Calculated properties

r²SCAN on HSE06 geometries gives Be on Ga's site next to Mn on Ga's site in wurtzite GaN (P63mc) (charge -1, spin 2, about Cs symmetry, nucleus: Ga with 4 N at 1.93 to 1.97 Å, 3.13 Å from the atom with the most spin, mean of 2 alike) a quadrupole coupling eQVzz/h of ⁶⁹Ga of -9.47 MHz and a net spin on the atom (in its Voronoi cell) of 0.014 electrons.